At the r2SCAN+rVV10//rev-vdW-DF2 level, the reaction SiIOH* → OH* + SiI* on Si-terminated Mo3Si(110) (remark: not checked against measurements) shows a surface reaction energy ΔE, each adsorbate in its own cell of 0.28 eV.